{"compound": "baddeleyite (zirconium dioxide)", "system": "substitutional beryllium on the zirconium site, charge -1, spin 1/2, about C1 symmetry, nucleus: Zr with 7 O at 2.05 to 2.21 Å, 2.2 Å from the atom with the most spin", "method": "HSE", "remark": "this charge is never the stable one; the isotropic part is numerically unsure by about 3 MHz; the isotropic part lacks core polarization", "⁹¹Zr isotropic hyperfine coupling constant [MHz]": 13.7}
{"compound": "HZO", "space_group": "Pc", "system": "complex formed by substitutional titanium on the hafnium site and the hydrogen interstitial, polar orthorhombic phase, Hf and Zr in alternate (001) planes, charge 0, spin 1/2, about C1 symmetry, nucleus: Zr with 7 O at 2.04 to 2.26 Å, 3.33 Å from the atom with the most spin", "method": "r²SCAN on HSE06 geometries", "remark": "hardly checked against measurements for such a metal; the isotropic part is numerically unsure by about 3 MHz; the isotropic part lacks core polarization; in a test radical the isotropic part was over 25% off the all-electron value", "⁹¹Zr isotropic hyperfine coupling constant [MHz]": -3.88}